Computed values

## Sr2Bi2O5 (space group P21/m)
r²SCANh results
volume: 18.9 Å^3/atom

## Cr8O21 (space group P-1)
r²SCAN, with HSE06's ε∞ results
highest zone-centre phonon wavenumber with the longitudinal-optical (LO) correction: 1097 cm-1

## Hf6NiSb2 (space group P-62m)
the bands' velocities (r²SCAN, with PBEsol's spin-orbit correction) results
intraband plasma energy at the r2SCAN level: 3.27 eV

## TbNb6Sn6 (space group P6/mmm), (0001) surface
r²SCAN results
surface formation energy: 1.36 J m-2

## ordered GaSe0.5S0.5 (space group Pnma)
r²SCAN+rVV10 results
density ρ: 4.48 g/cm^3
energy above the convex hull of competing phases: 6 meV per atom
cohesive energy of the solid: 3.68 eV per atom

## 2H delafossite YCuO2
r²SCAN results
modulus of elasticity in shear: 36 GPa
elastic modulus (E): 100 GPa

## Ti4SnN3(10-12) (space group P63/mmc)
r²SCAN results
work function: 3.30 eV

## AgGe2As3 (space group Cc)
r²SCAN results
density ρ: 5.53 g/cm^3
energy above the convex hull of competing phases: 73 meV per atom
cohesive energy of the solid: 3.19 eV per atom
total DOS at the Fermi energy: 0.05 per eV per atom

## InCrF6 (space group R-3)
HSE06 results
phonon mean-free-path at a normalised accumulated thermal conductivity of 0.5 at 300 K (Peierls–Boltzmann equation, HSE06): 16.4 nm
Γ_4ph/Γ_total of heat-carrying modes (300 K, BTE, HSE06): 16.7 %

## ZnVO(SeO3)2 (space group P21/c)
r²SCAN+U results
bulk modulus B: 39 GPa

## Ga2Si2O7 (space group C2/c)
DD-r²SCANH with spin-orbit coupling results
DD-r²SCANH direct–fundamental gap difference Eg,dir − Eg: 0.00 eV

## Lu4MgGe4 (space group Pnma), (100) surface
r²SCAN results
work function: 3.61 eV

## CuGa3As2Te2 (space group C2), temperature: 300
r²SCAN results
κph ∥ c (300 K, BTE, r2SCAN): 11.43 W/m·K

## ordered Ta0.5Nb0.5O2 (space group C2/m)
r²SCAN results
net magnetization: 0.00 Bohr magnetons per atom

## Li3Ag (space group Pmmn)
r²SCAN results
transport spin polarisation Pt (negative for minority spin): 0.00 %
smallest principal plasma frequency: 5.83 eV
ωp (maximum over directions): 6.08 eV
resistivity scaling figure of merit ρ0 × λ: 11.9 10⁻¹⁶ Ω m²
product of bulk resistivity and mean free path along the most favourable axis: 11.7 10⁻¹⁶ Ω m²
ρ0λ along the worst transport axis: 12.2 10⁻¹⁶ Ω m²

## YFe6Ga6 (space group Immm)
phonons alone in PBEsol, with the spins held in order, at 300 K results
phonon-limited electron mean free path at 300 K: 7.3 nm
phonon-limited electrical resistivity at 300 K: 24.38 μΩ cm

## LaMg2Ga4 (space group Immm)
r²SCAN results
net magnetization: 0.00 Bohr magnetons per atom

## MgZn3Te4 (space group I-42m)
Boltzmann equation in r²SCAN+rVV10 results
off-diagonal share of the lattice thermal conductivity at 300 K from r2SCAN Boltzmann transport: 0.72 %
κph anisotropy ratio (max/min, 300 K, r2SCAN-BTE): 1.03
lattice thermal conductivity along the least conductive direction at 300 K (BTE, r2SCAN): 12.57 W/m·K
average frequency-normalised phonon linewidth at 300 K (Boltzmann transport, r2SCAN): 1.04 %
BTE-calculated mean phonon thermal conductivity κph at 300 K using the r²SCAN functional: 12.84 W/m·K
average κ_lat (r2SCAN+vdW, 300 K, grain size 20 nm): 1.98 W/m·K

## HgZnS2 (space group R3m)
HSE06+D3 results
calculated direct band gap: 1.49 eV
calculated band gap with SOC: 1.48 eV
density ρ: 6.25 g/cm^3
energy above the convex hull of competing phases: 36 meV per atom

## Ca4MnO5 (space group R-3m)
r²SCAN results
maximum magnetic moment on an individual atom: 4.27 Bohr magnetons
spontaneous magnetization: 0.00 T
lowest energy among non-FM spin configurations, referenced to FM: -10 meV per magnetic atom

## double perovskite Sr2CuIrO6, gap: own
Meep, on r²SCAN with the gap of VASP's r²SCAN results
two-pitch best-focus delta of the mask: 10.9 nm
contrast of the reticle's dense line/space pattern: 99.7 %

## FeCo3B4 (space group Pm)
r²SCAN results
intermediate principal plasma energy normalized to the largest: 0.83
fraction of incident solar radiation absorbed by a flat surface: 42 %
light transmittance τv of a layer of thickness 10 nm under daylight illumination: 22.1 %
plasmonic figure of merit −ε′/ε″ at 555 nm: 0.14
optical reflectance for 555 nm light: 56 %
difference in %R between polarizations (λ = 555 nm): 12 points

## scandium pyrosilicate (space group P21/c), temperature: 300, grain: 20, mass of: Sc, mass: 114.8
Boltzmann equation in r²SCAN, with Sc's mass set to 114.8 results
directionally averaged κL at 300 K from the r2SCAN phonon BTE with one element's mass altered: 7.07 W/m·K
lattice thermal conductivity along the most conductive direction at 300 K (BTE, r2SCAN, atomic mass of one element changed): 8.32 W/m·K
minimum over directions of the lattice thermal conductivity κl at 300 K from r2SCAN Boltzmann transport with mass substitution on one element: 6.38 W/m·K
lattice thermal conductivity anisotropy κ_max/κ_min at 300 K with one element's mass changed (BTE, r2SCAN): 1.30
κ_lat (avg., isotopically pure, 300 K, r2SCAN-BTE, mass of one element modified): 7.08 W/m·K
mean relative phonon linewidth at 300 K (BTE, r2SCAN, one element's mass changed): 1.71 %

## Mg30FeNbO32 (space group P4/mmm)
r²SCAN+U results
Λ50 (r2SCAN+U phonon BTE, 300 K): 109.7 nm
four-phonon contribution to the total scattering rate of heat-carrying phonons at 300 K (BTE, r2SCAN+U): 3.2 %